{"formula": "wurtzite-phase Al₀.₆₇Sc₀.₃₃N(0001) layer between two platinum (111) contacts held at the same potential", "case": "8 cation planes thick, ordered alloy with zigzag chains of the rarer cation, fcc Pt strained to fit the film, abrupt single-domain model, with Al in place of all the outermost cations at its top interface", "xc": "PBEsol on r2SCAN+rVV10 geometries", "remark": "not checked against measurements; such voltages were far off in lab checks, mostly with the wrong sign", "built-in potential at zero displacement field (top minus bottom electron barrier) [V]": -0.02}
{"formula": "InMe3 adsorbed on fluorinated rutile TiO2(110), with 5.2 terminal F and 5.2 bridging F per nm²", "case": "coverage 0.87 per nm², intact", "xc": "r2SCAN+rVV10", "remark": "partly dissociated, with a bond stretched by over 18%; the gap nearly closes, so it's sensitive to the cell and method; the surface is metastable, as it has a lower form; at best metastable, as a reacted form is lower in r2SCAN+rVV10", "Bader net charge on the adsorbed molecule or its fragments [e]": 0.90, "VL shift upon adsorption [eV]": -1.74, "magnitude of the net Hirshfeld spin moment on the adsorbate [μB]": 0.99}
{"formula": "gas-phase ion-pair formation e⁻ + GeCl3(OSiMe3) → GeCl2(OSiMe3)⁺ + Cl⁻ + e⁻", "xc": "ωB97M-V//ωB97X-D3(BJ)", "remark": "not checked against measurements", "0 K thermochemical limit for the reaction [eV]": 8.06}
{"formula": "e + SiF₃(SH) → SH + SiF₃+ + 2e (dissociative ionization, gas phase)", "xc": "PBE0-D3(BJ)//ωB97X-D3(BJ)", "remark": "not checked against measurements", "0 K thermochemical limit for the reaction [eV]": 13.27}
{"formula": "a-Si₃N₄ slab terminated by NH₂ (4.3 nm⁻²) and NH (4.3 nm⁻²)", "case": "reaction Si(nBu)(OH)3 → C4H11O3Si* + H* (by O-H scission, opening one of the surface's Si-N bonds; Si(nBu)(OH)3 = butyltrihydroxysilane), 1.16 nm² cell", "xc": "ωB97M-V//r2SCAN+rVV10", "remark": "r2SCAN+rVV10 missed its lab check on barriers; crowded by its periodic images; its edge-sharing tetrahedra may be unusually reactive; one patch of a glass that a learned potential made; the slab has a lower form", "Ea from the adsorbed state [eV]": 1.07, "transition-state level, with the zero of energy at the separated reactants [eV]": -0.35}
{"formula": "Si-terminated Mo₃Si(110) slab with In substituted at one Si site 3.2 Å below the surface", "xc": "r2SCAN+rVV10 on rescaled rev-vdW-DF2 geometries", "remark": "the same calculation in rev-vdW-DF2 missed its lab check on pure metals", "substitutional incorporation energy (In source: gaseous InH₃ minus 3/2 H₂, Si sink: crystalline Si) [eV]": -0.01}
{"formula": "Nb(NtBu)(NEt2)3 adsorbed on α-cristobalite SiO2(101) with 4.9 single silanols per nm²", "case": "coverage 0.61 per nm², intact", "xc": "rev-vdW-DF2//r2SCAN+rVV10", "remark": "the same calculation in r2SCAN+rVV10 missed its lab check; at best metastable, as a reacted form is lower in r2SCAN+rVV10", "electronic adsorption energy ΔE_ads, exothermic negative [eV]": -1.03}
{"formula": "P21/c ZrO₂ with 6.25% of the cations replaced by Y and 6.25% by Nb", "case": "stress-free, one quasi-random Zr28Y2Nb2O64 cell", "xc": "r2SCAN+rVV10", "average dynamical charge of Y, Born (transverse) [e]": 4.00, "average dynamical charge of Zr, Born (transverse) [e]": 5.32, "average dynamical charge of Nb, Born (transverse) [e]": 6.30, "average dynamical charge of O, Born (transverse) [e]": -2.65}
{"formula": "V_O near the a-HfO₂/a-InGaZnO₄ interface", "case": "0.7 Å into the amorphous InGaZnO4 from interface 1, at a site bonded to 1 Hf + 1 In + 1 Zn", "xc": "TASK", "remark": "one site in one model; shallow levels aren't counted; a nearby site is lower; a lower state of another sort isn't counted; a lower structure may be missing", "most stable defect charge state with the Fermi energy at the amorphous InGaZnO₄ valence-band edge [e]": 2, "stable charge q with the Fermi energy at the amorphous InGaZnO₄ conduction-band edge [e]": 0.00}
{"formula": "ZrSiO4", "sg": "I41/amd", "case": "vacancy of O next to a vacancy of Zr, in its lowest form at each charge", "xc": "HSE06", "remark": "not checked against measurements", "V_rel (q = 0) [Å3]": 6.4, "slope of the defect formation energy versus biaxial strain in the (001) plane (tensile positive) for charge state 0 [meV/%]": -46, "minimum ∂E_form/∂ε over orientations, uniaxial tension along [100] with lateral relaxation, charge state 0 [meV/%]": -131, "dE_f/dε for uniaxial stress ∥ [100] (ε > 0 in tension, q = 0, max. over orientations) [meV/%]": 88}
{"formula": "amorphous In-Ga-Zn oxide (In:Ga:Zn = 2:1:1)", "case": "O atom (of a hydroxyl; neighbours In at 2.27 Å (which has 6 O), In at 2.27 Å (5 O), In at 2.40 Å (5 O); H at 0.987 Å; 0.99 Å from the defect) at an O vacancy holding two H (charge +2; as one H on metal and a hydroxyl; the missing O was bonded to 3 In; nearest metals In at 1.9 Å, In at 2.1 Å, In at 2.3 Å, In at 3.1 Å and Ga at 3.3 Å)", "xc": "r2SCAN", "remark": "such values missed their lab check; a learned potential made the glass; the sign means little, as η is near 1", "¹⁷O NMR quadrupolar coupling parameter C_Q [MHz]": -4.84, "electric field gradient asymmetry parameter": 0.89}
{"formula": "freestanding (011)-oriented HfO₂ thin film 8 cation layers thick, cut from the ferroelectric orthorhombic Pca2_1 phase", "case": "polar axis c, bare, faces named by its polarization as cut", "xc": "r2SCAN+rVV10", "remark": "not checked against measurements; the film left that phase as it relaxed, and what it became depends on the search", "mean cation–O bond length for 3-coordinate O on the positively polarized surface [Å]": 2.14, "mean Bader charge qB of μ_3-O at the surface on the positive side of the polarization [e]": -1.31}
{"formula": "tetragonal CuAl₂", "sg": "No. 140", "case": "interstitial Al, in an open site, not as a dumbbell, lowest such form found", "xc": "r2SCAN + dilute-defect thermodynamics", "remark": "not checked against measurements", "effective formation energy at 300 °C in the stoichiometric crystal [eV]": 2.21, "effective defect formation energy E_f,eff from the local Arrhenius slope of concentration at 300 °C, off-stoichiometric with 0.2 at.% excess Al [eV]": 1.99, "effective defect formation energy E_f,eff from the local Arrhenius slope of concentration at 300 °C, off-stoichiometric with 0.2 at.% excess Cu [eV]": 2.44}
{"formula": "gas-phase ion-pair formation e⁻ + ZnH(NHtBu) → Zn(NHtBu)⁺ + H⁻ + e⁻", "xc": "PBE0-D3(BJ)//ωB97X-D3(BJ)", "remark": "not checked against measurements", "0 K thermochemical limit for the reaction [eV]": 10.08}
{"formula": "near-interfacial N-centered dangling bond (back-bond atoms: 2 Si) in a nitrided-SiO₂-on-Si(110) structure", "case": "0.3 Å into the amorphous SiO2 from interface 2, total charge 0, reaction: N-H → bare N + H in a nearby bond", "xc": "r2SCAN", "remark": "one path at one site in one model; not checked against measurements", "barrier for the forward reaction [eV]": 3.00, "barrier height for the reverse reaction [eV]": 1.00, "reaction energy ΔEr (EFS − EIS) [eV]": 2.00}
{"formula": "wurtzite AlN with Y on 16.7% of the cation sites", "case": "(0001) film at -1% biaxial strain, one quasi-random Al40Y8N48 cell", "xc": "r2SCAN+rVV10", "effective CN of Al": 4.0, "average bond distance of Al to its bonded neighbors [Å]": 1.899, "effective CN of Y": 4.0, "average bond distance of Y to its bonded neighbors [Å]": 2.197, "effective CN of N": 3.7, "average bond distance of N to its bonded neighbors [Å]": 1.915}